CuBiOTe(100) surface (space group #129) (d_slab = 8.0 Å) was studied in PBEsol, where its electron affinity equals 3.73 eV.

Within PBEsol, GaAl₂As₃(112̄0) surface (space group #156) (d_slab = 8.0 Å) is found to have an electron affinity of 4.25 eV.

Within PBE0@PBE, the (11-20) surface of BeCdSSe (space group R3m) (5.8 Å film) is found to have an electron affinity of 3.09 eV.

Within PBEsol, a (112̄0)-oriented film of GaP (roughly 8 Å in thickness, outermost P sites occupied by Sb) is found to have an electron affinity of 3.78 eV.